DFT results

PBEsol gives VCu (No. 57) a density of 7.81 g/cm³ and a states at Fermi level of 0.70 per eV per atom.
r2SCAN gives Nb5Co4Ge (No. 12) a density of 8.82 g/cm³, an energy above competing phases of 62 meV/atom, a cohesive energy of 5.68 eV/atom and a states at Fermi level of 0.71 per eV per atom.
r2SCAN gives Ge3MoO8 (No. 12) a density of 6.21 g/cm³, an energy above competing phases of 69 meV/atom and a cohesive energy of 5.15 eV/atom.
r2SCAN predicts that Ba2ZrO3 (Immm) has a density of 5.97 g/cm³, an energy above competing phases of 121 meV/atom, a cohesive energy of 5.92 eV/atom and a states at Fermi level of 0.12 per eV per atom.
r2SCAN predicts that Mn2CoNi2Si (C2/m) has a density of 7.22 g/cm³, an energy above competing phases of 90 meV/atom, a cohesive energy of 4.54 eV/atom and a states at Fermi level of 0.52 per eV per atom.
r2SCAN+rVV10 predicts that ScSbS3 (Pnma) has a density of 3.65 g/cm³, an energy above competing phases of 44 meV/atom and a cohesive energy of 4.47 eV/atom.
r2SCAN+rVV10 predicts that NaCd6Al5As4S8 (R3m) has a density of 4.04 g/cm³, an energy above competing phases of 30 meV/atom and a cohesive energy of 3.51 eV/atom.
r2SCAN gives NbCu2 (No. 191) (nonmagnetic calculation) a density of 9.02 g/cm³, a cohesive energy of 4.76 eV/atom and a states at Fermi level of 0.254 per eV per atom.
r2SCAN+rVV10 gives Sn2GeO4 (P21/c) a density of 6.09 g/cm³, an energy above competing phases of 73 meV/atom and a cohesive energy of 4.80 eV/atom.
r2SCAN predicts that SrCuSb2O5 (No. 2) has a density of 5.11 g/cm³, an energy above competing phases of 285 meV/atom and a cohesive energy of 4.32 eV/atom.
r2SCAN predicts that ordered Mg0.5Zn2.5Ir (No. 107) has a density of 10.94 g/cm³, an energy above competing phases of 42 meV/atom, a cohesive energy of 3.21 eV/atom and a states at Fermi level of 0.30 per eV per atom.
r2SCAN+rVV10 predicts that ZrSn2O4 (No. 12) has a density of 5.66 g/cm³, an energy above competing phases of 116 meV/atom and a cohesive energy of 5.82 eV/atom.
r2SCAN gives Ni3Cu3Te (No. 12) a density of 8.42 g/cm³, an energy above competing phases of 26 meV/atom, a cohesive energy of 4.02 eV/atom and a states at Fermi level of 0.67 per eV per atom.
r2SCAN predicts that Au6AlSi (No. 121) has a density of 13.75 g/cm³, an energy above competing phases of 103 meV/atom, a cohesive energy of 3.64 eV/atom and a states at Fermi level of 0.32 per eV per atom.
r2SCAN predicts that MnCo4InAl2 (No. 139) has a density of 7.56 g/cm³, an energy above competing phases of 151 meV/atom, a cohesive energy of 4.14 eV/atom and a states at Fermi level of 0.33 per eV per atom.
r2SCAN predicts that MgInN (No. 164) has a density of 5.29 g/cm³, an energy above competing phases of 136 meV/atom, a cohesive energy of 3.36 eV/atom and a states at Fermi level of 0.07 per eV per atom.
r2SCAN predicts that TiMnSi (No. 62) (nonmagnetic calculation) has a density of 5.50 g/cm³, a cohesive energy of 4.65 eV/atom and a states at Fermi level of 0.925 per eV per atom.
r2SCAN gives ScIr5SnB3 (No. 26) a density of 14.35 g/cm³, an energy above competing phases of 121 meV/atom, a cohesive energy of 6.59 eV/atom and a states at Fermi level of 0.22 per eV per atom.
r2SCAN+rVV10 predicts that ordered ZnTe0.6Se0.4 (No. 139) has a density of 5.77 g/cm³, an energy above competing phases of 266 meV/atom, a cohesive energy of 2.52 eV/atom and a states at Fermi level of 0.07 per eV per atom.
r2SCAN+rVV10 gives BiIn3Te6 (No. 156) a density of 6.36 g/cm³, an energy above competing phases of 22 meV/atom and a cohesive energy of 2.91 eV/atom.
r2SCAN+rVV10 gives CuAg2P (No. 1) a density of 8.12 g/cm³, an energy above competing phases of 58 meV/atom, a cohesive energy of 3.52 eV/atom and a states at Fermi level of 0.24 per eV per atom.
r2SCAN gives TiGeF6 (No. 198) a density of 2.95 g/cm³, an energy above competing phases of -9 meV/atom and a cohesive energy of 4.80 eV/atom.
r2SCAN+rVV10 predicts that RhVS4 (No. 20) has a density of 4.37 g/cm³, an energy above competing phases of 83 meV/atom, a cohesive energy of 4.60 eV/atom and a states at Fermi level of 0.07 per eV per atom.
r2SCAN+U+rVV10 gives NiCo2SnO6 (No. 33) a density of 6.24 g/cm³ and an energy above competing phases of 127 meV/atom.
r2SCAN+rVV10 predicts that strontium orthoborate (No. 167) has a density of 4.33 g/cm³, an energy above competing phases of -87 meV/atom and a cohesive energy of 6.38 eV/atom.
r2SCAN gives FeO3 (No. 221) a density of 3.66 g/cm³, an energy above competing phases of 564 meV/atom, a cohesive energy of 3.81 eV/atom and a states at Fermi level of 0.46 per eV per atom.
r2SCAN+rVV10 gives CuInO(AsO4) (No. 14) a density of 5.75 g/cm³, an energy above competing phases of 27 meV/atom and a cohesive energy of 4.44 eV/atom.
r2SCAN+rVV10 predicts that NiMnTe3 (No. 147) has a density of 6.24 g/cm³, an energy above competing phases of 28 meV/atom, a cohesive energy of 3.52 eV/atom and a states at Fermi level of 0.37 per eV per atom.
r2SCAN predicts that La12Fe6Sb (No. 204) has a density of 6.41 g/cm³, a cohesive energy of 4.08 eV/atom and a states at Fermi level of 0.97 per eV per atom.
r2SCAN+U gives Cd3Ni2Mn3O8 (No. 21) a density of 6.83 g/cm³ and an energy above competing phases of 72 meV/atom.
r2SCAN gives CeMnFeB6 (C2/m) a density of 6.36 g/cm³, an energy above competing phases of 5 meV/atom, a cohesive energy of 5.98 eV/atom and a states at Fermi level of 0.25 per eV per atom.
r2SCAN+rVV10 gives ReBrCl3 (No. 61) a density of 4.83 g/cm³, an energy above competing phases of 15 meV/atom and a cohesive energy of 3.44 eV/atom.